Calculated properties

| compound | space group | case | theory | result |
|---|---|---|---|---|
| copper | Fm-3m | pair of substitutional fluorine (replacing copper) and interstitial nitrogen atoms, 108-site supercell, 3.21 Å apart, sharing no host neighbours, N beside 6 Cu | r²SCAN | relaxation volume change ΔV_rel on pairing -0.4 Å3; maximum displacement d_max of the host atoms 0.18 angstrom; F Bader charge -0.75 e; nearest F–Cu separation 2.26 angstrom; distance of the fluorine atom from its nominal lattice position 0.39 angstrom; N Bader charge -1.21 e |
| aluminum | Fm-3m | Ti_Al–P_Al defect pair, 108-site supercell, 2.57 Å apart, on lattice sites 2.82 Å apart, sharing 4 host neighbours | r²SCAN | relaxation volume change ΔV_rel on pairing 0.1 Å3; maximum displacement d_max of the host atoms 0.05 angstrom; Ti Bader charge 0.97 e; nearest Ti–Al separation 2.80 angstrom; distance of the titanium atom from its nominal lattice position 0.04 angstrom; P Bader charge -1.80 e |